Calculated properties

diamond cubic Si (Fd-3m), vacancy of Si next to interstitial F, charge 0, spin 1/2, about Cs symmetry, nucleus: Si with 4 Si at 2.35 to 2.36 Å, 3.72 Å from the atom with the most spin by HSE06 -> Voronoi spin population of the atom 0.040 electrons, integrated s spin density inside the atomic PAW sphere 0.004 electrons, N$_p$↑ − N$_p$↓ in the atom's PAW sphere 0.012 electrons, integrated d spin density inside the atomic PAW sphere 0.002 electrons
quartz (O$_2$Si) (P3$_2$21, No. 154), (Al$_{\mathrm{Si}}$ + F$_{\mathrm{i}}$) complex, charge -1, spin 1/2, about C1 symmetry, nucleus: Si with 4 O at 1.59 to 1.62 Å, 3.14 Å from the atom with the most spin by DD-PBE0 on HSE06 geometries -> Voronoi spin population of the atom -0.001 electrons